| compound | system | theory | remark | result |
|---|---|---|---|---|
| dissociation of adsorbed Rh(CH$_2$CHCH$_2$)$_3$ into adsorbed Rh(CH$_2$CHCH$_2$)$_2$(CH$_2$CHCH) and H on Rh(111) | - | harmonic transition-state theory on r²SCAN+rVV10//rev-vdW-DF2 | the same calculation in rev-vdW-DF2 missed its lab check on barriers; it probably has a faster way to split; the slab's lower magnetic state isn't used | log10 of the forward rate constant in s⁻¹ (200 °C) 8.6; log10 of the forward rate constant in s⁻¹ (300 °C) 9.4; log10 of the forward rate constant in s⁻¹ (400 °C) 9.9; log10 of the backward rate constant in s⁻¹ (300 °C, per site at unit coverages) -14.2; log10 of the reaction probability per collision from the gas (300 °C) 0.0 |
| SiH$_3$SiH$_2$* → SiH$_3$* + SiH$_2$* on Si-terminated IrSi(011) (b < a < c) | - | harmonic transition-state theory on rev-vdW-DF2 | this method missed its lab check on barriers; an adsorbate has partly split; further bonds break past the saddle | log10 of the forward rate constant in s⁻¹ (200 °C) 5.8; log10 of the forward rate constant in s⁻¹ (300 °C) 7.1; log10 of the forward rate constant in s⁻¹ (400 °C) 7.9 |
| H atom transfer from adsorbed C$_2$H$_5$ to the Si-terminated Mo$_3$Si(110) surface, leaving CH$_3$CH* | - | harmonic transition-state theory on r²SCAN+rVV10//rev-vdW-DF2 | the same calculation in rev-vdW-DF2 missed its lab check on barriers | log10 of the forward rate constant in s⁻¹ (200 °C) 3.8; log10 of the forward rate constant in s⁻¹ (300 °C) 5.3; log10 of the forward rate constant in s⁻¹ (400 °C) 6.4; log10 of the backward rate constant in s⁻¹ (300 °C, per site at unit coverages) 11.0 |
| Mo(NH$_2$)Cl$_3$* → Mo(NH$_2$)Cl$_2$* + Cl* on the Mo/N-terminated β-Mo$_2$N(001) surface | - | harmonic transition-state theory on r²SCAN+rVV10//rev-vdW-DF2 | the same calculation in rev-vdW-DF2 missed its lab check on barriers; may include the slab's own magnetism | log10 of the forward rate constant in s⁻¹ (200 °C) 5.3; log10 of the forward rate constant in s⁻¹ (300 °C) 6.6; log10 of the forward rate constant in s⁻¹ (400 °C) 7.6 |
| reaction Co(tmeda)Cl2* + H* → Co(tmeda)Cl* + HCl* on Al/Co-terminated CoAl(110) | tmeda: tetramethylethylenediamine | harmonic transition-state theory on r²SCAN+rVV10//rev-vdW-DF2 | the same calculation in rev-vdW-DF2 missed its lab check on barriers; the energy of spin polarization is rev-vdW-DF2's; may be too high, as its change with spin is borrowed; only an estimate, as no saddle converged; the slab's lower magnetic state isn't used | log10 of the forward rate constant in s⁻¹ (200 °C, per site at unit coverages) -1.2; log10 of the forward rate constant in s⁻¹ (300 °C, per site at unit coverages) 1.3; log10 of the forward rate constant in s⁻¹ (400 °C, per site at unit coverages) 3.1; log10 of the backward rate constant in s⁻¹ (300 °C, per site at unit coverages) 10.7 |
| CH$_3$C(CH$_2$)CH$_2$(a) → CH$_3$C(CH)CH$_2$(a) + H(a) on RhAl(110)-Al/Rh | - | harmonic transition-state theory on RPBE//rev-vdW-DF2 | - | log10 of the forward rate constant in s⁻¹ (200 °C) 4.6; log10 of the forward rate constant in s⁻¹ (300 °C) 6.1; log10 of the forward rate constant in s⁻¹ (400 °C) 7.1; log10 of the backward rate constant in s⁻¹ (300 °C, per site at unit coverages) 8.3 |
| c-[C(CH)CHCHCHCH]* + O* → c-[C(C)CHCHCHCH]* + OH* on Ru(0001) | - | harmonic transition-state theory on rev-vdW-DF2 | this method missed its lab check on barriers | log10 of the forward rate constant in s⁻¹ (200 °C, per site at unit coverages) -1.1; log10 of the forward rate constant in s⁻¹ (300 °C, per site at unit coverages) 1.4; log10 of the forward rate constant in s⁻¹ (400 °C, per site at unit coverages) 3.2; log10 of the backward rate constant in s⁻¹ (300 °C, per site at unit coverages) 5.2 |
| the reaction Cu(hfac)(cod)* + O* → Cu(CF3C(O)CC(CF3)O)(cod)* + OH* on Cu(111) | cod: 1,5-cyclooctadiene, hfac: hexafluoroacetylacetonate | harmonic transition-state theory on RPBE//rev-vdW-DF2 | the barrier may be too low, as DFT didn't follow the whole path | log10 of the forward rate constant in s⁻¹ (200 °C, per site at unit coverages) 4.8; log10 of the forward rate constant in s⁻¹ (300 °C, per site at unit coverages) 6.2; log10 of the forward rate constant in s⁻¹ (400 °C, per site at unit coverages) 7.1; log10 of the backward rate constant in s⁻¹ (300 °C, per site at unit coverages) 9.5 |